[HSE06] AgF (P6_3/mmc, #194): computed direct band gap = 1.82 eV [expt.: AgF (Fm-3m): smallest direct gap = 4.63 eV (single crystal, direct transition at zone centre)]
[HSE06] L21 Ru2TiSi: computed direct band gap = 1.25 eV
[HSE06] Pb2ReO4F3 (Cc): computed direct band gap = 4.88 eV
[r2SCAN] RbCuHgF6 (Imma, #74): computed direct band gap = 1.14 eV
[HSE06] CsAlF4 (P4/mmm): computed direct band gap = 9.89 eV
[HSEsol] K2BaBr4 (I-42d, #122): computed direct band gap = 5.58 eV, crystallographic density Dx = 3.86 g/cm3, formation energy with respect to competing phases = 10 meV per atom
[r2SCAN] Sr4FeOSe4 (R-3m, #166): computed direct band gap = 0.23 eV
[HSE06] Rb2Sn2O3 (R-3m, #166): computed direct band gap = 1.65 eV
[r2SCAN+U] Cr2NbVO8 (Imm2, #44): computed direct band gap = 0.81 eV
[HSE06] NaBH4 (P63mc): computed direct band gap = 7.80 eV
[HSE06+D3] RbTcF5 (P4/mmm, #123): computed direct band gap = 3.73 eV, crystallographic density Dx = 3.59 g/cm3
[HSE06] Cs3SrBr5 (C2/c, #15): computed direct band gap = 5.46 eV
[r2SCAN] Li2Mn3O4 (R-3m, #166): computed direct band gap = 2.25 eV
[HSE06+D3] Hg4CdO5 (C2): computed direct band gap = 2.33 eV, crystallographic density Dx = 10.50 g/cm3, formation energy with respect to competing phases = 20 meV per atom
[r2SCANh] Li4TiO4 (P-43m, #215): computed direct band gap = 6.10 eV, crystallographic density Dx = 2.75 g/cm3, formation energy with respect to competing phases = 87 meV per atom
[r2SCAN] Sr2FeH6 (Fm-3m, #225): computed direct band gap = 1.92 eV